Calculated properties

Compound & Functional & Remark & std. dev. over void-side sites of the hydroxyl-pair minus whole-molecule energy [eV] \\
\hline
one H₂O added to a-Ga-Zn-O (Ga:Zn = 1:2), either as a molecule or as 2 OH & r2SCAN & a learned potential made the glass; not checked against measurements, and a related check on crystals missed & 0.24 \\
one H₂O added to a-In-Ga-O (In:Ga = 1:5), either as a molecule or as 2 OH & r2SCAN & a learned potential made the glass; not checked against measurements, and a related check on crystals missed & 0.26 \\